formula & system & method & remark & barrier to migrate 10 Å from its lowest site [eV] \\
\hline
interstitial Rh in amorphous MgSiO3 & defect charge +1, ensemble average over cells & DD-PBE0 on r2SCAN geometries & not checked against measurements; a learned potential made the glass; an electronic state is unsure; the glass settles at the lowest site, which raises the barrier & 2.22 \\